Simulation summary

barium silicide BaSi₂ (space group Cmmm) / PBE / ΔEf: -0.34 eV atom⁻¹; vs observed: BaSi2 (Pnma): formation enthalpy = -36.6 kcal/mol (298 K)
barium aluminum sulfide BaAl₂S₄ (space group Cccm) / HSE06 / calculated direct band gap: 4.82 eV; vs observed: BaAl2S4 (cubic, Pa-3): band gap = 4.1 eV
zirconium mercury bismuth nitride Zr₂HgBiN (space group P3̄m1), (0001) face / r2SCAN / electron work function: 4.02 eV
lanthanum zirconium nitride LaZrN₂ (space group P4/nmm) / r2SCAN / mean atomic volume: 16.6 Å3/atom
GdOCl (space group R3̄m) / r2SCAN / largest site-resolved magnetic moment: 6.86 μB / magnetization: 0.00 T / magnetic energy difference ΔE = E_other − EFM (lowest-energy other order): -4 meV per magnetic atom
Al-doped 4H-SiC (10^20 cm⁻³) grown at 2100 °C with an anion share of 1 / HSE06 defect energies in mass action / base-10 logarithm of the hole concentration per cm³: 18.92 / log10 concentration at the solubility limit (at./cm³): 20.20 / dopant chemical potential relative to saturation: -0.172 eV
intermetallic PdBi₂ (space group I4/mmm) / r2SCAN+rVV10 / net magnetic moment μ: 0.00 μ_B/atom
okayamalite (Ca₂SiB₂O₇) / r2SCAN+rVV10 / ΔEf: -3.13 eV atom⁻¹
gold scandium selenide AuScSe₂ (space group P6₃/mmc) / r2SCAN+rVV10 / calculated band gap: 0.85 eV
HoRuSi (space group Pnma) / r2SCAN (remark: 4f moments left out) / net magnetic moment μ: 0.00 μ_B/atom
tetragonal TiPbO₃ / r2SCAN+rVV10 / net magnetic moment μ: 0.00 μ_B/atom
Sr2PtAg (space group Amm2), (001) surface / PBE / surface energy: 0.40 J m-2